formula, symmetry, theory, result
Na2LiAuSe2, #72, HSE, theoretical electronic band gap 3.0 eV
NaBaBiCl6, #149, r²SCAN+rVV10, total magnetic moment per atom 0.0 Bohr magnetons per atom
Y2ON, #166, linear response in r²SCAN, EPC constant λ 0.43
Cs3BAs2, Immm, r²SCAN, high-frequency relative permittivity 4.48